1. SOCl$_2$ on the bare (001) surface of TiSi$_2$ in the C54 structure, coverage 0.64 per nm², reacted: split into S (on Si and Ti), O (on Si and Ti) and 2 × Cl (on Ti), 1 S-O and 2 S-Cl bonds opened: r²SCAN+rVV10 (remark: the thin slab distorts; the surface is metastable, as it has a lower form) d$_{min}$(S_ads-Ti_surf) 2.52 Å, d$_{min}$(Cl_ads-Ti_surf) 2.26 Å, d$_{min}$(S_ads-Si_surf) 2.22 Å, d$_{min}$(O_ads-Ti_surf) 1.88 Å, d$_{min}$(O_ads-Si_surf) 1.66 Å
2. CaZrO$_3$ with the perovskite structure, (001) layer biaxially strained by +2%, P21/m space group, pseudocubic a axis no longer than b: r²SCAN+rVV10 (remark: not checked against measurements) length of lattice vector a 4.079 Å, lattice constant b 4.079 Å, cell parameter along the c axis 3.954 Å, V$_f$.u. 65.76 Å^3, average bond angle at the anions bridging octahedra 145.7 degrees, maximum deviation from 90° of the angles between lattice vectors 2.0 degrees
3. α-Ga2O3 (space group R-3c), interstitial K, in the growth that favours it most, with chemical potentials relative to the elements of -1.53 eV for K: r²SCAN with HSE06 band edges + a hydrogenic model with r²SCAN's band mass (remark: a lower state may be missing; not checked against measurements) defect formation energy ΔH$_D$,q (q = 0, E$_F$ = E$_V$) 8.84 eV
4. Ni$_2$Al$_3$ (space group P-3m1), random vacancies on the Ni sublattice, 30% of Ni sites, equivalent to 12.0 per 100 total lattice sites: r²SCAN on PBEsol geometries rough proportion of the projected density of states (PDOS) at the Fermi energy due to aluminum 26 %, rough proportion of the projected density of states (PDOS) at the Fermi energy due to nickel 74 %
5. beta-Ga$_2$O$_3$ (C2/m) containing 3.2×10²¹ antimony atoms per cubic centimeter in place of 8.33% of its gallium atoms, ordered neutral dopants, site CN = 6 (O neighbors), undoped-host lattice (r2SCAN), site sym. m, w/o SOC: TASK on r²SCAN geometries (remark: not checked against measurements) conduction-band velocity normalised to the undoped value, after correction for supercell folding, at the energy to which one electron per dopant would fill the band 0.82, retained spectral weight (unfolded conduction band, at the level for 1 electron/dopant) 66 %, Sb contribution to the conduction band at the energy reached by filling it with one electron per dopant 11 %, pre-doping CB weight on the replaced atom at E$_F$ for 1 e⁻ per dopant 4.1 %
6. Hf$_{0.5}$Zr$_{0.5}$O$_2$ (polar orthorhombic Pca2₁) doped with La on 6.25% of the cation sublattice and charge-balanced by vacancies on 1.56% of O sites, one Hf$_{15}$Zr$_{15}$La$_2$O$_{63}$ quasi-random supercell as a single-domain (111) film, equibiaxial strain of +3%, Voigt axes set with 1 on the long axis and 3 on the polarization vector counted from the fluorite structure: DFT (r2SCAN) (remark: not checked against measurements; the polar phase is strongly distorted) elastic stiffness C$_{44}$ 69 GPa, elastic stiffness C$_{55}$ 39 GPa, elastic stiffness C$_{66}$ 57 GPa
7. two-atom system of uncharged B and Pt in free space, state: lowest found, energy reference: free atoms: scalar-relativistic PBE0 (remark: not checked against measurements; lacks spin-orbit coupling, which matters here) interatomic potential at 1.4 Å -1.732 eV, interatomic potential at 1.5 Å -3.925 eV
8. freestanding HfO$_2$ membrane with (111) faces and 5 cation layers, derived from the monoclinic P21/c polymorph, relaxed in-plane lattice parameters, as-cut surface areas, clean surfaces: r²SCAN+rVV10 (remark: the same calculation in HSE06 missed its lab check; the k-mesh can miss a band edge) ionisation energy from the bulk band edge (mean of both faces) 7.34 eV
9. aqueous [WO2F2(OH)(H2O)]⁻, distorted octahedral, singlet: ωB97M-V/SMD//B3LYP-D4 with no outer waters E$_{HOMO}$ -10.572 eV, lowest unoccupied MO energy (orbital may be spatially diffuse) 0.867 eV, continuum solvation energy -302.1 kJ mol⁻¹, dipole moment about the center of mass 7.74 D
10. amorphous indium gallium zinc oxide with an atomic ratio of In:Ga:Zn = 2:2:1, O atom (bonded to 1 In and 2 Ga; 2.94 Å from the defect) at interstitial H (charge +1; as a hydroxyl; nearest metals Zn at 2.4 Å, Zn at 2.6 Å, In at 2.7 Å, In at 2.7 Å and In at 2.8 Å): HSE06 on r²SCAN geometries (remark: such values missed their lab check; a learned potential made the glass) electric quadrupole coupling constant C_Q of the O-17 nucleus 5.47 MHz
11. amorphous In2O3, In atom (neighbours O at 2.08, 2.13, 2.16, 2.20 and 2.23 Å; nearest metal In at 3.08 Å; 4.96 Å from the defect) at an O vacancy holding one H (charge 0; as H on metal; the missing O was bonded to 3 In; nearest metals In at 2.1 Å, In at 2.5 Å, In at 2.5 Å, In at 3.3 Å and In at 3.6 Å): DFT (r2SCAN) (remark: not checked against measurements; a learned potential made the glass; it may ionize in a larger cell; this method's Ga and In couplings were 30 to 70% too small in two measured radicals; the isotropic part lacks core polarization; this form is never the stable one in HSE06) isotropic ¹¹⁵In HFCC 107 MHz, ¹¹⁵In HFCC (smallest-magnitude principal component) 104 MHz, principal hyperfine parameter A$_{ii}$ of ¹¹⁵In (second largest in magnitude) 105 MHz, principal ¹¹⁵In hyperfine coupling constant of greatest magnitude 113 MHz
12. adlayer of COD on Ru(0001), 1.59 nm² cell, cod: 1,5-cyclooctadiene: rev-vdW-DF2 (remark: not checked against measurements; lies above a mixture of thinner and denser layers in rev-vdW-DF2) E$_{ads}$ per adsorbate at 2.5 nm⁻² (average, negative = bound) -1.80 eV
13. Si-terminated MnP-type IrSi(001) with a flat, clean surface, cut with its top layer 0.89 Å above the next (Ir) layer, primitive surface cell: DFT (r2SCAN) (remark: not checked against measurements) probability of electron reflection into another band 0.20
14. the reaction MoOCl4* → MoOCl3* + Cl* on Mo(110) precovered with 5.3 O per nm², 1.12 nm² cell: harmonic transition-state theory on optB88-vdW//rev-vdW-DF2 (remark: the same calculation in rev-vdW-DF2 missed its lab check on clean surfaces' barriers; it may split as it lands; the layer rearranges into a higher form than its reference, and a lower one may exist) log₁₀(k_−1/s⁻¹), reverse step, per site with θ = 1 for each reacting adsorbate, T = 300 °C 5.4
15. amorphous InGaZnO4 (cooled at 270 K/ps), O atom (bonded to 1 In and 2 Ga; 3.79 Å from the defect) at interstitial H (charge +1; as a hydroxyl; nearest metals Zn at 2.2 Å, Ga at 2.4 Å, Zn at 2.6 Å, Zn at 2.7 Å and In at 2.7 Å): DFT (r2SCAN) (remark: such values missed their lab check; a learned potential made the glass) electric quadrupole coupling constant C_Q of the O-17 nucleus 3.97 MHz, asymmetry parameter of the nuclear quadrupole interaction 0.72
16. B3 AlSb, $\mathrm{Te_{Sb}}$ center, q = +1: hybrid DFT (HSE06) Te-Al bond length (4 nearest Al atoms) 2.76 Å, Te–Al bond-stretching force constant (4 nearest Al neighbours) 2.8 eV/Å²
17. dissociative (e,2e) ionization of gas-phase GaCl(NH$_2$)$_2$ to NH$_2$⁺ and neutral GaCl(NH$_2$): PBE0-D3(BJ)//ωB97X-D3(BJ) (remark: not checked against measurements) 0 K thermochemical threshold energy 14.72 eV
18. fragmentation of gaseous Ti(NH$_2$) into Ti⁻ and NH$_2$ upon electron attachment: r²SCAN-D4//ωB97X-D3(BJ) (remark: not checked against measurements) 0 K thermochemical threshold energy 3.16 eV
19. gas-phase reaction AlF → Al + F: a collision-limit estimate on CCSD(T)//PBE0-D3(BJ) (remark: not checked against measurements) common logarithm of an upper bound on the high-pressure-limit rate constant in s⁻¹ at 200 °C -58.2, common logarithm of an upper bound on the high-pressure-limit rate constant in s⁻¹ at 300 °C -45.3, common logarithm of an upper bound on the high-pressure-limit rate constant in s⁻¹ at 400 °C -36.2
20. gas-phase ion-pair formation e⁻ + nPr → C3H6⁺ + H⁻ + e⁻, parent molecule: propyl radical: B2GP-PLYP-D3(BJ)//ωB97X-D3(BJ) (remark: not checked against measurements) 0 K thermochemical threshold energy 10.36 eV
21. surface dissociation step CH(ad) → C(ad) + H(ad) on CoAl(110), Al/Co termination: harmonic transition-state theory on optB88-vdW//rev-vdW-DF2 (remark: the same calculation in rev-vdW-DF2 missed its lab check on barriers; a lower minimum than the products' lies just after the saddle) log₁₀(k_−1/s⁻¹), reverse step, per site with θ = 1 for each reacting adsorbate, T = 300 °C 5.3
22. amorphous In-Zn oxide (In:Zn = 1:1), O atom (bonded to 3 In and 1 Zn; 3.01 Å from the defect) at an O vacancy (charge 0; the missing O was bonded to 1 In and 3 Zn; nearest metals Zn at 1.4 Å, Zn at 1.8 Å, Zn at 1.9 Å, In at 2.3 Å and Zn at 3.0 Å): HSE06 on r²SCAN geometries (remark: such values missed their lab check; a learned potential made the glass) electric quadrupole coupling constant C_Q of the O-17 nucleus 2.32 MHz
23. Os$_2$Al$_3$ (space group I4/mmm), $\mathrm{Al_{i}}$ center: DFT (r2SCAN) (remark: not checked against measurements; a lower path may exist; uses lower magnetic states in which it wasn't relaxed) migration volume ΔV$_m$ along [001] 1.6 Å^3, harmonic TST attempt frequency (Vineyard) for hops along c 1.2 THz, absolute value of the imaginary vibrational frequency at the transition state for the jump along the c axis 3.4 THz
24. Si(100)-(2×1), with one H on each dimer atom, reaction Si-H* + MoCl5 → Si-MoCl4* + HCl (ligand exchange on a hydrogen-ended surface), 1.18 nm² cell: RPBE//r²SCAN+rVV10 (remark: not checked against measurements) activation energy from the adsorbed state 0.95 eV, transition-state energy relative to the separated reactants 1.50 eV, reverse activation energy from the adsorbed products 0.62 eV, ΔE‡_overall, largest rise from any state to a subsequent one, desorption step included 1.50 eV